Calculated properties

yttrium scandium antimonide (YSc₄Sb₅) (space group #71) | r2SCAN+rVV10 | interband ε2 (0.5 eV): 4.1 | interband ε2 (0.75 eV): 2.9 | interband ε2 (1 eV): 13 | interband ε2 (1.25 eV): 17 | interband ε2 (1.5 eV): 17 | interband ε2 (2 eV): 15
titanium rhodium germanide (Ti₂RhGe₂) (space group #12) | r²SCAN | interband ε2 (0.5 eV): 50 | interband ε2 (0.75 eV): 35 | interband ε2 (1 eV): 35 | interband ε2 (1.25 eV): 31 | interband ε2 (1.5 eV): 27 | interband ε2 (2 eV): 21
intermetallic Rh₂Sn₃ (space group #194) | r²SCAN | interband ε2 (0.5 eV): 36 | interband ε2 (0.75 eV): 35 | interband ε2 (1 eV): 37 | interband ε2 (1.25 eV): 19 | interband ε2 (1.5 eV): 14 | interband ε2 (2 eV): 14
intermetallic Cu₄Zn (space group #87) | r²SCAN | interband ε2 (0.5 eV): 3.9 | interband ε2 (0.75 eV): 1.1 | interband ε2 (1 eV): 0.53 | interband ε2 (1.25 eV): 0.32 | interband ε2 (1.5 eV): 0.23 | interband ε2 (2 eV): 1.6
Ni₈Ge₂As (space group #71) | r²SCAN | interband ε2 (3 eV): 9.5 | interband ε2 (5 eV): 7.8
intermetallic YMg₂Ag₂ (space group #139) | r²SCAN | interband ε2 (3 eV): 5.6 | interband ε2 (5 eV): 3.5
intermetallic DyAl (space group #57) | r²SCAN | interband ε2 (3 eV): 13 | interband ε2 (5 eV): 8.0
intermetallic MgRhIrIn (space group #216) | r²SCAN | interband ε2 (0.5 eV): 18 | interband ε2 (0.75 eV): 17 | interband ε2 (1 eV): 15 | interband ε2 (1.25 eV): 18 | interband ε2 (1.5 eV): 20 | interband ε2 (2 eV): 16